Calculated properties

When diffusion of interstitial Ir in Ni3Si (trinickel silicide) (Pm-3m) is calculated with DFT-r2SCAN, the Bader charge of Ir (in the lowest state) is -0.86 e, the magnetic moment of Ir (in the lowest state) is 0.06 μB, the relaxation volume (in the lowest state) is 23.5 Å³, the shortest Ir-Si distance (in the lowest state) is 2.51 Å and the shortest Ir-Ni distance (in the lowest state) is 2.54 Å.